Computed values

Within r2SCAN+rVV10, a Ru atom (in C8H10O2Ru; bonded to 6 C, and to 2 W of the surface) of reacted tricarbonyl(2,3-dimethylbutadiene)ruthenium (split into C8H10O2Ru (on W) and CO (on W)) on clean (110) surface of tungsten (coverage 0.88 × 10¹⁴ cm⁻²) (remark: other products may be lower) is found to have a shortest bond length Ru-C of 2.03 Å, a longest bond length Ru-C of 2.25 Å, a shortest bond length Ru-W (to the surface) of 2.53 Å, a longest bond length Ru-W (to the surface) of 2.75 Å and a height above the adsorbate-free surface's top heavy atom of 2.1 Å.
Within r2SCAN+rVV10, a Ru atom (in a molecule with no bond to the surface; bonded to 10 C) of intact adsorbed (benzene)(1,3-cyclohexadiene)ruthenium on hydroxylated α-cristobalite SiO2(101) (single silanols, 4.9 OH/nm²) (coverage 0.61 × 10¹⁴ cm⁻²) is found to have a shortest bond length Ru-C of 2.13 Å, a longest bond length Ru-C of 2.26 Å and a height above the adsorbate-free surface's top heavy atom of 2.4 Å.